At the rVV10 level, CoSeCl in C2/m (remark: doubtful) shows an electron band mass of 0.68 m₀.

At the LDA level, Ag2Cu4Ir in Imm2 shows a N(E) within ~0.2 eV of E_F of 0.557 states/eV per atom.

At the LDA level, Fe2Pt in C2/m (remark: doubtful: the cells may differ in a second way, such as a distortion that only some of them made, so their differences needn't come from the stated change) shows a N(E) within ~0.2 eV of E_F of 1.141 states/eV per atom and a spin polarisation near the Fermi level of -0.09 %.

At the HSE06+D3(BJ) level, VZr2Pt2S10 in P-3m1 shows a magnetic moment per atom of 0.07 Bohr magnetons per atom.

According to r²SCAN, Cd2Mg2Se3Te in P3m1 has a density of 4.545 g/cc, an average nearest-neighbor distance of 2.642 Å, a unit-cell edge length a of 4.358 Å, a c of 14.17 Å and a Mg-site bond length averaged over the 4 nearest neighbours of 2.635 Å.

According to CHGNet 0.3.0 (machine-learned potential), Cu4AlInS6 in Cm (+2% strain along [001], no Poisson relaxation) has an energy relative to the unstrained structure of 2.232 meV per atom and a uniaxial stress σ (positive in tension) of 1.827 GPa.

At the r²SCAN level, NaHS in P21/m (lattice parameters set to NaHSe values) shows a calculated band gap of 3.57 eV.

According to revTPSS, Hf2ZrTiSi4 in Pm (-4.5% strain along [100], no Poisson relaxation) has a N(E) within ~0.2 eV of E_F of 0.236 states/eV per atom.

According to HSE12s, Sc2NiGaO6 in R3 (on the lattice of Sc2NiAlO6) has a calculated band gap of 0.00 eV.

At the HSE level, Pt2GeSi2 in P63/mmc shows a N(E) within ~0.2 eV of E_F of 0.240 states/eV per atom.

According to LDA, anatase-type ZrO2 (remark: doubtful: it includes the strain energy of another functional's geometry) has an E_form of -3.80 eV/atom. In experiments on ZrO2 (baddeleyite, P21/c), the formation enthalpy is -1100.6 kJ/mol (298 K).

At the HSE03 level, HfTeSe4 in C2/m shows a calculated band gap of 0.91 eV.